Computed values

Calculations on a substrate-free ZrO2 film with a thickness of 5 cation layers, cut parallel to the (111) plane of the polar Pca21 crystal (bulk P along [001], 1 surface oxygen per face per 46 Å² cell replaced, each by 2 fluorine atoms) with one-shot HSE06 on r2SCAN+rVV10 orbitals and geometries (remark: this method missed its lab check; it may have no barrier to the lower form; only metastable; the k-mesh can miss a band edge) yield an ionisation energy I from bulk Ev at the surface with positive bound charge of 8.25 eV and an IE from the bulk valence band edge (P⁻ face) of 9.51 eV.
With r2SCAN+rVV10, we obtain for a vacuum-separated HfO2 (100) slab containing 8 cation planes and constructed from the tetragonal structure (space group P42/nmc) (3 adsorbed NH3 per face per 37 Å² surface unit cell, indices based on a 3.6 × 3.6 × 5.2 Å unit cell) (remark: the same calculation in HSE06 missed its lab check; some molecules are loosely bound and turn easily; sensitive to the arrangement of H; the k-mesh can miss a band edge) an ionisation potential from the bulk valence band maximum at the higher-vacuum-level face of 5.46 eV and an ionization energy from the bulk VBM at the surface with the lower vacuum level of 5.40 eV.
With HSE06 on r2SCAN+rVV10 geometries, we obtain for a free-standing (100) film of 8 cation layers cut from polar orthorhombic (Pca21) Hf0.5Zr0.5O2 (polar axis c, Hf and Zr in alternate planes, with 2 × (O replaced by 2 F) on each face per 26 Å² cell) (remark: this method missed its lab check; the k-mesh can miss a band edge) an ionisation energy I from bulk Ev at the surface with positive bound charge of 10.17 eV and an IE from the bulk valence band edge (P⁻ face) of 10.40 eV.